Calculated properties

Compound	System	Method	Remark	Lower limit of log10 of the uptake rate on CoSi$_{2}$(111) over that on SiO$_{2}$ at 250 °C	Lower limit of log10 of the uptake rate on CoSi$_{2}$(111) over that on SiO$_{2}$ at 350 °C	Upper limit of log10 of the uptake rate on CoSi$_{2}$(111) over that on SiO$_{2}$ at 250 °C	Upper limit of log10 of the uptake rate on CoSi$_{2}$(111) over that on SiO$_{2}$ at 350 °C
bare CoSi2(111), ending in a Si-Co-Si trilayer versus amorphous SiO2 with 4.1 OH per nm²	initial uptake of tricarbonyl(trimethylenemethane)ruthenium with no inhibitor, gas-phase precursor at a pressure of 10 Pa	transition-state theory on r2SCAN+rVV10 (no better than guessing on published processes)	this method missed its lab check on sticking probabilities; first steps on ideal surfaces, not a film's selectivity; one patch of a glass that a learned potential made; the limits are for a further step that takes 1 s or no time; the reference surface relaxed to a lower form; the slab has a lower form; this approach missed its lab check on selectivity; uptake on CoSi2(111) may be too high	7.3	7.0	8.8	10.3